DFT results

formula  space group  system  theory  remark  substitution energy [eV]
GaAu₂Mn  Fm3̄m  Cd atom occupying a Ga lattice site, substitution level 1/8  AM05  doubtful: it includes the strain energy of another functional's geometry  0.12